Computed values

When Ga (single atom) / free-standing pristine 1L 1T-PtSe<sub>2</sub> is calculated with r2SCAN+rVV10 (remark: not checked against measurements), the energy barrier for passing through the monolayer from its lowest-energy site is 2.49 eV.
We ran PBE0-D3(BJ)/SMD//B3LYP-D4 on the cleavage of the Si–Si bond in the Si cluster model SiH<sub>2</sub>(OH)-Si(OH)<sub>3</sub> by aqueous HF<sub>2</sub>⁻ (3 further explicit waters, etchant at 1 mol/L, associative path) (remark: this method missed its lab check) and found that its free energy of the third intermediate, with the bond cleaved and a new group attached to the centre, with respect to the isolated reactants at 25 °C is 71.7 kJ mol⁻¹, its Gibbs energy of the fourth intermediate relative to the separated reactants (with the bond broken and a new group on the center, 25 °C) is 69.5 kJ/mol, its Gibbs free energy of the fifth transition state (2 H transfers) relative to the separated reactants at 25 °C is 62.0 kJ mol⁻¹ and its relative Gibbs energy of the post-reaction complex (25 °C, separated reactants as zero) is -123.0 kJ mol⁻¹.
We ran ωB97M-V//r2SCAN+rVV10 on (cyclopentadienyl)tris(dimethylamido)hafnium adsorbed on a full inhibitor layer of (dimethylamino)trimethylsilane (bound by SiMe3(NMe2) + H* → SiC3H9* + C2H7N; 2.8 per nm²), less one molecule per cell, on amorphous SiO<sub>2</sub> with 4.1 OH/nm² (1.45 nm² cell) (remark: not checked against measurements; one patch of a glass that a learned potential made; the slab has a lower form) and found that its non-dissociative adsorption energy (negative if bound) is -0.85 eV.
We ran PBEsol (partly with r2SCAN force constants) + T-matrix and Boltzmann transport on the Zn interstitial (Zn<sub>i</sub>) in C (space group Fd-3m) (charge -1, 1 unpaired electron, no free-carrier scattering, 1e20 defects/cm³) (remark: the same calculation in r2SCAN missed its lab check on dopants that give free carriers; leaves out scattering by the defect's spin or reorientation; from a small supercell, whose images affect the defect strongly) and found that its phonon heat conductivity at a temperature of 200 K is 779 W m⁻¹ K⁻¹, its phonon heat conductivity at a temperature of 400 K is 391 W m⁻¹ K⁻¹ and its phonon heat conductivity at a temperature of 600 K is 343 W m⁻¹ K⁻¹.
When F at an interstitial site in amorphous In-Ga oxide (In:Ga = 3:1 at. ratio) (at a site where it rests at charge -1 as a fluoride ion, with F bonded to Ga at 1.86 Å, In at 2.55 Å, Fermi level at the conduction band minimum, against ½F2) is calculated with r²SCAN (remark: a learned potential made the glass; not checked against measurements; one site in one model), the formation energy at charge -1 is -2.85 eV.
We ran LAK on r2SCAN geometries on an In atom (bonded to 5 O at 2.02 to 2.53 Å) in low-density a-InGaZnO<sub>4</sub> (ρ = 5.24 g/cm³) (defect-free, quenched sample 3) (remark: such values missed their lab check, which had only other elements; a learned potential made the glass) and found that its ¹¹⁵In quadrupolar coupling constant C_Q is -388 MHz.
When the etch step F2(g) → F (on a further Si) + F (on its neighbour Si and the site's own Si), with the surface's Si-Si (the named bond) parted (the first reaction of F2 near the Si-Si back bond of (*Si)2(*SiF)SiF) on Si(100) 2×1 with both atoms of every dimer bearing one F (1.18 nm² cell) is calculated with r2SCAN+rVV10, the zero-point correction to the adsorption energy before reaction is 0.01 eV and the ΔZPE of reaction (separated reactants → product) is 0.06 eV.
When the dissociation of adsorbed C<sub>2</sub>H<sub>5</sub> into adsorbed CH<sub>3</sub> and CH<sub>2</sub> on the Si-terminated (112) surface of tetragonal WSi<sub>2</sub> is calculated with harmonic transition-state theory on RPBE//rev-vdW-DF2 (remark: the surface itself rearranges), the log10 k<sub>b</sub> (s⁻¹ per site, unit coverages) at 300 °C is -10.4.